Within ωB97M-V/SMD//B3LYP-D4, the aqueous Sn(OH)F$_{2}$-OSn(OH)$_{3}$ + F⁻ reaction (Sn–O cleavage, SnO$_{2}$ cluster model) (3 additional explicit waters, etchant concentration 1 mol/L, via initial coordination of the entering group to the metal) (remark: this method missed its lab check; the vibrations don't confirm a saddle; includes the metal's uptake of water; the metal may hold too few waters; forms with a further bridge, which can be much lower, were left out) is found to have a TS1 electronic energy relative to infinitely separated reactants (Sn-F bond forming, H transferring) of -182.1 kJ mol⁻¹.